Simulation summary

According to DFT-PBEsol, a (010) film of Y2NiGe (about 8 Å thick (on the ordered crystal's own axes), with Pt for the outermost Ni) has a mean NN distance of 2.668 angstrom, a z_max − z_min of the atomic positions of 6.181 angstrom and a shortest interatomic distance between a substituted site and the remainder of the film of 2.736 angstrom.
According to DFT-r2SCAN, the (101̄0) facet of intermetallic Zr₃RhCo₂Ga₃ (P6̄2m, No. 189) (t_film = 12.0 Å) has a mean NN distance of 2.546 angstrom, a slab thickness d between the centres of the outermost atoms of 10.52 angstrom and a minimum interatomic distance of 2.470 angstrom.
According to DFT-r2SCAN, the (101̄0) facet of intermetallic YbPdPb (P6̄2m, No. 189) (t_film = 6.8 Å) has a mean NN distance of 2.874 angstrom, a slab thickness d between the centres of the outermost atoms of 5.186 angstrom and a minimum interatomic distance of 2.806 angstrom.
At the DFT-r2SCAN level, the (110) facet of titanium tungsten nitride (TiWN) (I4₁md, No. 109) (t_film = 7.4 Å) shows a mean NN distance of 1.991 angstrom, a slab thickness d between the centres of the outermost atoms of 6.090 angstrom and a minimum interatomic distance of 1.858 angstrom.